| Crystal | Space group | System | Method | Remark | Result |
|---|---|---|---|---|---|
| FeDyO3 orthoferrite | - | (001) face, outermost layer O, subsurface 2 O and Dy | r2SCAN+U | 4f levels left out | energy of the lowest unoccupied surface state below the CBM 0.17 eV; average surface stress (fxx + fyy)/2 (positive in tension) 4.4 N/m |
| CdCON2H4Cl2 | No. 2 | Eu_Cd center | r2SCAN+rVV10 with HSE06 band edges | - | full width at half maximum of the emission band at 300 K for electron capture at charge +1 0.49 eV |